At the r²SCAN level, a Ga atom (bonded to 4 O; 2.95 Å from the defect) at an O vacancy (charge 0; the missing O was bonded to 1 Ga and 2 Zn; nearest metals Ga at 1.4 Å, Zn at 1.8 Å, Ga at 2.9 Å, Zn at 3.1 Å and Ga at 3.8 Å) in amorphous InGaZnO4 of low density (5.53 g/cm³) (remark: not checked against measurements; a learned potential made the glass; with the core hole its sign may differ) shows an initial-state Ga 1s binding-energy shift (relative to its element's mean in the defect-free film) of -0.39 eV and an initial-state Ga 1s binding-energy shift (relative to the same atom without the defect) of -0.26 eV.
According to r²SCAN, a Ga atom (with a share of the trapped electrons; neighbours O at 1.86, 1.87 and 1.90 Å; nearest metal In at 2.57 Å; 1.85 Å from the defect) at an O vacancy holding one H (charge -1; as H on metal; the missing O was bonded to 2 In, 1 Ga and 1 Zn; nearest metals Ga at 1.9 Å, Zn at 1.9 Å, In at 2.1 Å, In at 2.3 Å and In at 3.7 Å) in amorphous oxide with a metal composition of In:Ga:Zn = 3:1:2 (remark: not checked against measurements; a learned potential made the glass; metals trap two of the electrons, and in HSE06 such forms are almost never as stable as charge +1; without the cell's charged background, about 0.2 eV higher per unit of positive charge; with the core hole its sign may differ) has an initial-state Ga 1s binding-energy shift (relative to its element's mean in the defect-free film) of 0.09 eV and an initial-state Ga 1s binding-energy shift (relative to the same atom without the defect) of -0.03 eV.
At the r²SCAN level, a Ga atom (bonded to 4 O; 2.88 Å from the defect) at an O vacancy holding two H (charge +2; as one H on metal and a hydroxyl; the missing O was bonded to 3 In; nearest metals In at 2.1 Å, In at 2.5 Å, Zn at 2.8 Å, In at 2.9 Å and Zn at 3.4 Å) in amorphous oxide with a metal composition of In:Ga:Zn = 4:2:3 (remark: not checked against measurements; a learned potential made the glass; without the cell's charged background, about 0.2 eV higher per unit of positive charge; with the core hole its sign may differ) shows an initial-state Ga 1s binding-energy shift (relative to its element's mean in the defect-free film) of 0.12 eV and an initial-state Ga 1s binding-energy shift (relative to the same atom without the defect) of 0.03 eV.
At the r²SCAN level, a Ga atom (bonded to 5 O; 3.36 Å from the defect) at interstitial H (charge -1; as H on metal; nearest metals In at 1.8 Å, Ga at 2.7 Å, Ga at 2.7 Å, Zn at 2.8 Å and Zn at 2.9 Å) in amorphous oxide with a metal composition of In:Ga:Zn = 1:3:2 (remark: not checked against measurements; a learned potential made the glass; usually not the lowest form at this charge; without the cell's charged background, about 0.2 eV higher per unit of positive charge; with the core hole its sign may differ) shows an initial-state Ga 1s binding-energy shift (relative to its element's mean in the defect-free film) of 0.00 eV and an initial-state Ga 1s binding-energy shift (relative to the same atom without the defect) of 0.00 eV.